HISS run on H_i defect in amorphous In-Al-Zn oxide, cation ratio In:Al:Zn = 3:1:2, 154-atom sample no. 1, Fermi level at the conduction band minimum, against ½H2 (remark: a learned potential made the glass; not checked against measurements; includes a lasting rearrangement of the glass) finished: defect formation energy at the lowest-energy site (q = -1, OH beside two trapped electrons) = -0.35 eV